| formula | space group | case | functional | result |
|---|---|---|---|---|
| SnInNi3Se2 | No. 166 | neutral native selenium interstitial, 28 atoms per supercell | AM05 | electronic density of states near the Fermi level (within about 0.4 eV) 0.471 states/eV per atom |
| Ni3Ir3Zr2 | No. 47 | cobalt replacing nickel (next to 6 Ir, 2 Ni and 4 Zr), sublattice concentration 1/12 | HSE06 | electronic density of states near the Fermi level (within about 0.4 eV) 0.545 states/eV per atom |
| Ni2TiSc | No. 123 | platinum replacing nickel, doped with 12.5% platinum | OFR2 | electronic density of states near the Fermi level (within about 0.4 eV) 0.903 states/eV per atom |
| MnCr2Ti | No. 216 | - | AM05 | electronic density of states near the Fermi level (within about 0.4 eV) 0.727 states/eV per atom |
| Lu8C3N | No. 166 | - | r2SCAN | electronic density of states near the Fermi level (within about 0.4 eV) 0.495 states/eV per atom |
| L12 Ru3Nb | - | hafnium replacing niobium, sublattice concentration 1/8 | HSE06 | electronic density of states near the Fermi level (within about 0.4 eV) 0.857 states/eV per atom |
| Zr3TaC2N2 | R-3m | neutral N vacancy, 32-atom cell | HSE06 | electronic density of states near the Fermi level (within about 0.4 eV) 0.244 states/eV per atom |
| Cu2GeS3 | No. 44 | manganese replacing germanium, sublattice concentration 1/5 | PBEsol | electronic density of states near the Fermi level (within about 0.4 eV) 0.238 states/eV per atom; spin polarisation in the vicinity of the Fermi level 34.34 %; net spin magnetization integrated over the cell 3.195 μ_B; maximum local spin moment 3.213 μ_B |